Simulation summary

ordered Ba0.75Ca0.25Cl2 (Pm-3m) / HSE06@PBE / theoretical band gap 6.0 eV
AgInSn2 (P-3m1) / DFT-PBEsol / density of states within about 0.2 eV of the Fermi level 0.394 states/eV per atom / mean Fermi velocity 8.932 10⁵ m/s